Calculated properties

DFT (r2SCAN) run on TiTaNb (P4/nmm) finished: density = 9.97 g/cm³, energy above competing phases = 49 meV/atom, cohesive energy = 6.31 eV/atom, states at Fermi level = 1.52 per eV per atom
DFT (r2SCAN) run on K₂MnPt₂ (#72) finished: net moment = 0.00 μB per atom
DFT (r2SCAN) run on V₃Ni₆C₂ (#139) finished: calculated band gap = 0.00 eV
DFT (r2SCAN) run on NaLa₂IrO₆ (#14) finished: net moment = 0.00 μB per atom
DFT (r2SCAN) run on CaRhF7 (Imma) finished: calculated band gap = 0.54 eV
DFT-PBE run on GeP₃ (#166) finished: density = 3.75 g/cm³, energy above competing phases = 4 meV/atom, cohesive energy = 3.55 eV/atom, states at Fermi level = 0.22 per eV per atom
DFT (r2SCAN) run on MnBe₄Al (#216) finished: shear modulus = 129 GPa, Young's modulus = 287 GPa
DFT (r2SCAN) run on AgCdAs (#62) finished: volume = 20.7 Å³ per atom